DFT results

A15 trivanadium silicide; DFT-PBEsol; enthalpy of formation -0.51 eV per atom; vs experiment: formation enthalpy -36 kcal/mol (298 K)
Sn2Rb2H5Br (P4/mmm); PBE+D3; enthalpy of formation -0.17 eV per atom
TiSnPb2O6 (P4/mmm); DFT-PBE; enthalpy of formation -1.82 eV per atom
PtMnAs (F-43m); DFT-PBE; enthalpy of formation -0.35 eV per atom